First-principles data

r2SCAN+D3(BJ) predicts that a freestanding sheet of hexagonal Ga2TeSe (P6_3mc) (3-layer stack) (remark: doubtful) has an ionization energy of 5.69 eV. optB88-vdW gives tetragonal Hf2PtCu(110) surface (P4/mmm) (7.0 Å thin film) a work function of 4.29 eV.